Calculated properties

crystal	symmetry	system	method	remark	result
GeBiSbS4	R3m, rhombohedral	-	PBE	doubtful	computed energy gap 0.63 eV
Ge4SSeTe2	Pm, monoclinic	neutral selenium antisite on the tellurium site (site 1 of 2), under -1.5% of biaxial strain in the (010) plane (on the ordered crystal's own axes), 32-atom cell	HSE06@PBE	-	computed largest Eg near the Fermi energy 0.388 eV; computed HOMO-LUMO energy gap ΔEHL 0.388 eV
IrAl3	Pm-3m	Ni substituting for Ir, 1 in 8	revTPSS	doubtful: it includes the strain energy of another functional's geometry	substitution energy 1.03 eV
Mo4S6TeSe	-	nanosheet	r2SCAN	doubtful	E_vac − E_CBM 4.43 eV
α-cristobalite germanium dioxide	P4_12_12, tetragonal	(100) slab, 5.0 Å film	MACE-MPA-0+D3(BJ) (machine-learned potential)	-	γ_surf 0.60 J/m^2
Mg5Cd2O7	C2/m	neutral O vacancy (site 3 of 4), 42-atom cell, from the pure elements	AM05	doubtful: it includes the strain energy of another functional's geometry	energy of formation 5.35 eV
InGaSe2	P-6m2, hexagonal	lead substituting for indium, 1 in 8	PBE+D3(BJ)	doubtful: the moment doesn't fit the electron count, so bands are partly filled on this k-mesh	total spin magnetic moment of the cell 0.723 μ_B; highest spin moment of any atom 0.071 μ_B
Li2ClI	R-3m	(11-20) surface, 8.0 Å film	PBE	-	E_vac − E_CBM 2.07 eV
Hf5ZrN6	P-6m2, hexagonal	-	PBE	-	density of states within about 0.4 eV of the Fermi energy 0.236 states/eV per atom
GaAl3Sb4	R3m, rhombohedral	(11-20) slab, 8.7 Å film	BLYP+D3	doubtful: it includes the strain energy of another functional's geometry	γ_surf 0.70 J/m^2
TiRuSi	Pnma, orthorhombic	(001) slab, 7.2 Å film	r2SCAN	doubtful: it includes the strain energy of another functional's geometry	γ_surf 2.62 J/m^2
WMoSeTe3	P-3m1, trigonal	sulfur substituting for tellurium (site 2 of 3), 1 in 18	optB88-vdW	doubtful: it includes the strain energy of another functional's geometry	substitution energy -1.61 eV
In2AlGaO6	R3, rhombohedral	neutral lithium in an interstitial position, 40-atom cell, from the pure elements	PBE+D3	doubtful: it includes the strain energy of another functional's geometry	energy of formation -0.39 eV
LiSr2Ge3	Pnnm	neutral Sr vacancy (11-fold site), 48-atom cell	LDA	-	density of states within about 0.4 eV of the Fermi energy 0.264 states/eV per atom
Pd	Fm-3m	-	r2SCAN	-	density of states within about 0.2 eV of the Fermi energy 2.047 states/eV per atom; Fermi velocity averaged over the Fermi surface 2.933 10⁵ m/s
NbSi3C4	P3m1	Ga substituting for Nb, 1 in 4	PBEsol	-	substitution energy 0.03 eV
sodium iron arsenide (NaFeAs)	-	(100) thin film, about 14 Å thick (on the ordered crystal's own axes), with Pb for the outermost As	PBE	doubtful: the cells may be in different spin or electronic states, so their differences needn't come from the stated change	magnetic moment 0.33 Bohr magnetons per atom
Y2Sc3N5	-	(100) film, about 10 Å thick ({211} on the underlying cubic axes), with In for the outermost Y	PBE	-	electron work function 5.01 eV
TiNbSi4	F222, orthorhombic	(110) slab, 6.2 Å film	LDA	-	electron work function 4.40 eV
Ti2NbN3	Immm, orthorhombic	-	PBE	-	ΔEf -1.50 eV atom⁻¹
lithium indium telluride (LiInTe2)	P3m1, trigonal	-	PBEsol	-	ΔEf -0.51 eV atom⁻¹
TiMoSe4	P-6m2, hexagonal	indium substituting for molybdenum, 1 in 4	PET-OMAD-S (machine-learned potential)	doubtful: it includes the strain energy of another functional's geometry	substitution energy 3.50 eV
YSc2AlN4	P2/m, monoclinic	strontium substituting for yttrium, 1 in 4	PBE	doubtful: it includes the strain energy of another functional's geometry	substitution energy 4.57 eV
FeCoNi2B4	Pm	-	LDA	-	cell length a 3.853 Å; cell parameter along the b axis 2.976 Å; c-axis lattice parameter 5.230 Å
silicon (Si)	-	neutral silicon vacancy, 32-atom cell	r2SCAN	-	total spin magnetic moment of the cell 2 μ_B; highest spin moment of any atom 0.139 μ_B
Mg4Al3In	R-3m	-	PBEsol	-	incompressibility 52 GPa
chromium nitride (CrN)	I4/mmm, tetragonal	neutral chromium monovacancy, 32-atom cell	LDA	-	density of states within about 0.4 eV of the Fermi energy 0.846 states/eV per atom; spin polarisation near the Fermi level 6.07 %; total spin magnetic moment of the cell 1.242 μ_B; highest spin moment of any atom 1.446 μ_B
L12 PtAu3	Pm-3m, cubic	neutral gold monovacancy, 32-atom cell	r2SCAN	-	average displacement of first-nearest-neighbor atoms away from the defect site -0.056 Å; maximum atomic displacement in the host lattice 0.099 Å
Li2TaNbO6	R-3, rhombohedral	-	MACE-MPA-0 (machine-learned potential)	-	Debye temperature derived from elastic moduli 601.7 K
HgBa2CuO4	P4/mmm, tetragonal	bismuth substituting for mercury, 1 in 4	LDA	doubtful	substitution energy 0.15 eV
TaVRu2	P4/mmm, tetragonal	(110) slab, 6.2 Å film	PBE	doubtful: it includes the strain energy of another functional's geometry	γ_surf 2.57 J/m^2
diaspore (HAlO2)	Pnma, orthorhombic	-	revPBE	-	computed smallest direct gap 6.200 eV